DFT results

monoclinic Hf$_{4}$Zr$_{3}$ScSi$_{4}$Ge$_{4}$ (Cm) by DFT (LDA) (remark: doubtful: it includes the strain energy of another functional's geometry) → enthalpy of mixing ΔH$_{mix}$ from the Pmn21 end members HfZrSiGe and HfScSiGe -1.520 meV/atom